Calculated properties

ZrVS3Se (space group Pm, #6)
functional: rVV10
density of states within about 0.2 eV of the Fermi level: 0.502 states/eV per atom
spin polarisation near the Fermi level: 87.57 %
shear modulus (Hill average): 23.70 GPa
Young's modulus (Hill average): 58.88 GPa
largest spin moment on one atom: 1.069 μB
Poisson's ratio (Hill average): 0.242

Nb2V2C3 (space group C2/m, #12)
functional: hybrid DFT (HSE06)
density of states within about 0.2 eV of the Fermi level: 0.366 states/eV per atom
shear modulus (Hill average): 155.7 GPa
Young's modulus (Hill average): 387.0 GPa
Poisson's ratio (Hill average): 0.243
longitudinal speed of sound in a polycrystal: 8.167 km/s
transverse speed of sound in a polycrystal: 4.760 km/s

MgRhNiIn (space group F-43m)
functional: hybrid DFT (HSE06)
density of states within about 0.2 eV of the Fermi level: 0.381 states/eV per atom
mean Fermi velocity: 6.865 10⁵ m/s

Ag3Ga2 (space group C2/m, #12)
functional: hybrid DFT (HSE06)
density of states within about 0.2 eV of the Fermi level: 0.206 states/eV per atom

Ca2Pd6Ga (space group C2/m, #12), +2% strain applied along the [100] axis
functional: r2SCAN+rVV10
density of states within about 0.2 eV of the Fermi level: 0.318 states/eV per atom

YCoIn (space group C2/m, #12)
functional: r2SCAN+rVV10
density of states within about 0.2 eV of the Fermi level: 0.862 states/eV per atom

TaNi6Si (space group P4/mmm, #123)
functional: r2SCAN-L
density of states within about 0.2 eV of the Fermi level: 0.511 states/eV per atom

Mg2HfAu2Ga2 (space group R-3m, #166)
functional: LDA (VWN)
density of states within about 0.2 eV of the Fermi level: 0.389 states/eV per atom

CoPt2Cu2 (space group P-3m1, #164), -2.4% strain applied along the [0001] axis
functional: OFR2
density of states within about 0.2 eV of the Fermi level: 0.767 states/eV per atom
spin polarisation near the Fermi level: -51.59 %
largest spin moment on one atom: 1.880 μB

LaCo2B2 (space group I4/mmm, #139), -1.5% strain applied along the [001] axis
functional: DFT (r2SCAN)
density of states within about 0.2 eV of the Fermi level: 0.400 states/eV per atom
energy relative to the unstrained cell: 1.559 meV/atom
uniaxial stress, positive in tension: -2.569 GPa

TaC (space group P63/mmc, #194)
functional: SCAN
density of states within about 0.2 eV of the Fermi level: 0.381 states/eV per atom
mean Fermi velocity: 6.952 10⁵ m/s

CoPdAu2Sn4 (space group C2/m, #12), -1.6% equibiaxial strain in (100)
functional: DFT (PBEsol)
density of states within about 0.2 eV of the Fermi level: 0.530 states/eV per atom
energy relative to the unstrained cell: 5.915 meV/atom
mean in-plane stress, positive in tension: -2.846 GPa